Calculated properties

AM05 gives the (101) surface of MoSi2-type Ti2Pd in I4/mmm (8.8 Å film) a computed energy band gap of 0.0 eV.
DFT (r2SCAN) predicts that a (100) thin film of FeSb2O6 (around 9 Å in thickness) has a mean density of states in a window of roughly ±0.2 eV centred on EF of 0.215 states/eV per atom, a spin polarization near the Fermi level of -53.58 % and a maximum local spin moment of 3.773 μB.